Calculated properties

[DD-PBE0 on HSE06 geometries] 4H-silicon carbide in P63mc, no. 186, Ta_{Si} center, 4H polytype, charge -1, spin 1, on the quasi-cubic site of Si, about C3v symmetry, nucleus: Ta with 5 C at 2.07 to 2.77 Å, part of the defect and with the most spin (remark: transition-metal guests' couplings missed their lab check; the orbital term is left out, and may be large; the isotropic part lacks core polarization): axial ¹⁸¹Ta hyperfine coupling b (A∥ = a + 2b) = 14.0 MHz
[PBEsol on HSE06 geometries] ordered Hf0.5Zr0.5O2 in Pc, no. 7, nearest-neighbor Ta_{Hf}–Al_{Zr} pair, polar orthorhombic phase, Hf and Zr in alternate (001) planes, charge +1, spin 1/2, about C1 symmetry, nucleus: Ta with 7 O at 1.93 to 2.22 Å, part of the defect, 3.25 Å from the atom with the most spin (remark: transition-metal guests' couplings missed their lab check; a lower, rearranged state exists; the isotropic part lacks core polarization): axial ¹⁸¹Ta hyperfine coupling b (A∥ = a + 2b) = 0.66 MHz